Simulation summary

BaCuAl (space group P2$_{1}$3) by r²SCAN → states at the Fermi level per eV per atom of its element (Ba 5d) 0.31, states at the Fermi level per eV per atom of its element (Cu 3d) 0.029, states at the Fermi level per eV per atom of its element (Al 3p) 0.26
Mn(O$_{2}$)$_{2}$ (space group P2/m) by r²SCAN → volume 10.4 Å³ per atom
PuPoO$_{4}$ (space group I4$_{1}$/amd) by r²SCAN shifted to the HSE06 gap → refractive index at 589 nm (across c) 2.53, refractive index at 589 nm (along c) 2.51
Li3Sc2HfS6 (space group C2/m) by r²SCAN → absorption of a small sphere in water (400 to 700 nm) 0.59 μm²/μm³, absorption of a small sphere in water (700 to 1350 nm) 10 μm²/μm³
K$_{3}$Sc$_{2}$SbTe$_{6}$ (space group C2/m) by r²SCAN+rVV10 → electrons per atom (filled shells, Sb 5p) 2.6, electrons per atom (filled shells, Te 5s) 1.8, band centre from the valence band top (filled shells, Te 5s) -10.40 eV, electrons per atom (filled shells, Te 5p) 4.8, band centre from the valence band top (filled shells, Te 5p) -1.86 eV
HfZrMoPd (space group F$\bar{4}$3m) by r²SCAN → nearest neighbours (Hf–Pd) 2.86 Å, nearest neighbours (Zr–Mo) 2.86 Å
ε-InSe (space group P$\bar{6}$m2) by r²SCAN+rVV10 shifted to the HSE06 gap → refractive index at 589 nm (across c) 2.97, refractive index at 589 nm (along c) 3.07
NaBaNpCl6 (space group P-31c) by r²SCAN+U → energy of formation -2.47 eV per atom
half-Heusler MgNiSb by r²SCAN → nearest neighbours (Mg–Ni) 2.61 Å, nearest neighbours (Ni–Sb) 2.61 Å
C12H32CaO19 (space group C2) by r²SCAN + spin-orbit coupling → valence spin splitting 0.00 meV, conduction spin splitting 0.00 meV
NiRhIr$_{6}$ (space group P4/mmm) by r²SCAN (remark: metallic, and in good metals electrons carry most of the heat) → bulk over shear modulus 1.75, longitudinal sound speed 5.48 km/s, transverse sound speed 3.12 km/s, mean sound speed 3.47 km/s, Debye temperature 431 K, minimum lattice thermal conductivity 1.1 W/(m K)
Na$_{3}$Ce$_{2}$AcS$_{6}$ (space group C2/m) by r²SCAN+rVV10 → energy above hull 6 meV/atom, cohesive energy 4.95 eV/atom, density 4.20 g/cm³, formation energy with spin-orbit coupling -2.080 eV/atom
Zr4CuAl (space group P4/mcc) by r²SCAN → nearest neighbours (Al–Al) 2.59 Å, nearest neighbours (Cu–Cu) 2.59 Å, nearest neighbours (Zr–Cu) 2.85 Å
V$_{2}$MoCr$_{2}$ (space group R$\bar{3}$m) by r²SCAN → states at the Fermi level 0.57 per eV per atom
RbCaSnCl$_{5}$ (space group C2/c) by r²SCAN+rVV10 → nearest neighbours (Sn–Cl) 2.61 Å, nearest neighbours (Ca–Cl) 2.73 Å, nearest neighbours (Rb–Cl) 3.27 Å
Cs$_{3}$ZnF$_{5}$ (space group I4/mcm) by r²SCAN → energy above hull 16 meV/atom, cohesive energy 3.71 eV/atom, density 4.64 g/cm³